[HSE] Zn₂SiO₄-V, Co dopant on a Si site (Co(Si)), 1 in every 4 substituted (remark: doubtful: it includes the strain energy of another functional's geometry): energy of substitution = 6.34 eV
[GGA-PBEsol] Rb₃Li₂I₅ in Immm, (0 1 0) facet, film thickness 6.1 Å: electron affinity (EA) = 1.90 eV
[GGA-PBEsol] orthorhombic LaYO₃ in Pnma, Lu dopant on an Y site (Lu(Y)), 1 in every 8 substituted: energy of substitution = 0.00 eV
[r²SCAN] Fr₂MgS₂ in Ibam, Sb dopant on a S site (Sb(S)), 1 in every 12 substituted: energy of substitution = 3.20 eV
[GGA-PBEsol] CoNiCu3 in Cm: bulk modulus = 194 GPa
[GGA-PBEsol] VMoIr₆ in P6̄m2, neutral Ir-site vacancy (v(Ir)) (site 2 of 2), supercell of 24 atoms: DOS within ~0.4 eV of EF = 0.581 states/eV per atom
[PET-OMat-S (machine-learned potential)] Nb4AlC2P in P-6m2, Ge substituting for Al, 1 in 4: energy of substitution = -0.12 eV
[HSE] Ti₆O₁₁Cl in Cm, large pair separation: theoretical largest energy gap near the Fermi level = 2.462 eV, theoretical HOMO-LUMO gap = 0.000 eV
[GGA-PBEsol] V5RuFe4 in P4/mmm: mean atomic volume = 11.8 Å³ per atom
[PET-OMat-S (machine-learned potential)] Y6In5Ga in Cmmm: wavenumber of the lowest-lying optical phonon at the Brillouin zone centre (negative if imaginary) = 28.43 cm^-1
[r²SCAN] NiVO₄ in C2/c: lattice constant a = 5.500 angstrom, b lattice parameter = 8.078 angstrom, cell parameter along the c axis = 5.972 angstrom, crystallographic density Dx = 4.354 g/cc, mean nearest-neighbor separation = 1.736 angstrom, ∠(a, c) of the conventional cell = 93.42 deg
[PBEsol+DMFT] corundum-type V₂O₃ in R3̄c: maximum PM-phase persistent d-shell moment = 1.618 Bohr magnetons, largest unscreened (instantaneous) d-shell local moment = 2.059 Bohr magnetons, quasiparticle mass renormalisation = 4.866